Calculated properties

Task: estimate the hybrid DFT (HSE06) result for NaAgTe [Pnma, orthorhombic].
Answer: calculated bandgap energy 1.20 eV